DFT results

crystal, system, method, remark, "Et − Ev (+1/-1), In₀.₅Ga₀.₅As [eV]", CTL (+1/-1) depth below the In₀.₅Ga₀.₅As CBM [eV], (+1/-1) charge transition level above the a-Al₂O₃ VBM [eV], (+1/-1) charge transition level below the CBM of amorphous Al₂O₃ [eV]
Ga vacancy near the interface of Al₂O₃ on In₀.₅Ga₀.₅As(001) with As surface termination, "5.4 Å into In₀.₅Ga₀.₅As from interface 2, lower As-terminated (001) In₀.₅Ga₀.₅As against Al₂O₃, site bonded to 4 As", HSE06, one site in one model; the defect moves or rebonds away from this site; includes a wider rearrangement of the stack; not converged with the cell's size; this method missed its lab check, 0.48, 0.04, 4.07, 1.37